Computed values

Bi4SOSe2Cl4 (Cm) by LAK (remark: doubtful: it includes the strain energy of another functional's geometry) => energy of mixing from Bi2SSeCl2 and Bi2OSeCl2 in the P3m1 structure -8.987 meV/atom